Simulation summary

Calculations on the (11-20) surface of InAlPSb [R3m] (4.2 Å film) with DFT-r2SCAN (remark: doubtful: it includes the strain energy of another functional's geometry) yield an E<sub>surf</sub> of 0.4 J m-2.